ωB97X-D3(BJ) run on gas-phase oxidative addition Ru(Me-amd)2(CO) + HI → RuH(Me-amd)2I(CO), Me-amd: N,N'-dimethylacetamidinate (remark: the path may end in a higher isomer of the product) finished: Hirshfeld charge on the Ru in the product = 0.45 e